DFT results

Compound	System	Functional	Isotropic ¹⁴N hfcc [MHz]	¹⁴N anisotropic hyperfine constant b (A∥ = a + 2b) [MHz]	e²Qq/h (¹⁴N) [MHz]	Local spin population from Voronoi analysis [electrons]
c-BN	Si_B–Vac_N pair, charge -1, spin 1/2, about C1 symmetry, nucleus: N with 3 B at 1.54 to 1.56 Å and 1 Si at 1.89 Å, 4.03 Å from the atom with the most spin	PBEsol on HSE06 geometries	15.7	2.35	-1.18	0.042